Computed values

[MoO(O₂)₂(OH)]⁻ dissolved in water, roughly pentagonal pyramidal, singlet, ligand bound by 4 O; ligand, in any protonation state: peroxide by ωB97M-V/SMD//B3LYP-D4 with no outer waters => lowest Wiberg bond order from Mo to the ligand's O 0.68, highest Wiberg bond order from Mo to the ligand's O 0.70, Mo–O(oxo) Wiberg bond order 1.80, bond order between molybdenum and coordinated OH⁻ from Wiberg analysis 0.66